Within r2SCAN meta-GGA, Cr on Si's site at the Lomer edge dislocation in Si [Fd-3m] (Burgers vector 1/2⟨110⟩, line along ⟨110⟩, glide plane (001), core structure: 5/7 ring, one defect per 15.4 Å of line) (remark: this method missed its lab check; may be much too strong, as the cell's other dislocations add to the shear; the crystal between the cell's cores is strongly sheared) is found to have a segregation energy to the dislocation with EF at VBM + 0.21 eV, sign chosen so that positive means attraction of 0.80 eV and a segregation energy to the dislocation with EF at VBM + 0.54 eV, sign chosen so that positive means attraction of 1.13 eV.